Computed values

According to PBEsol+DMFT, VHfS3Te [P3m1] (-3% biaxial strain in the (0001) plane) has a largest paramagnetic-state d-shell local moment at long times of 1.072 μB, a largest instantaneous d-shell moment m_inst of 2.095 μB and a quasiparticle mass enhancement of 2.090.
According to LDA+SOC, a sheet of Al2SeS has an electron affinity of 4.22 eV.
At the PBEsol+D3(BJ) level, CS14 [R-3m] shows a calculated minimum vertical band gap of 2.121 eV.
According to DFT (r2SCAN), In4NaI5 [R-3m] has a Debye temperature (elastic) of 113.3 K.